Ta at the Σ9 (114)[1-10] symmetric tilt grain boundary in fcc Rh (one solute atom per 1.23 nm²) was studied in r²SCAN (remark: this method missed its lab check), where its segregation energy from a substitutional site in bulk Rh (negative if bound) (most stable site) equals -0.41 eV.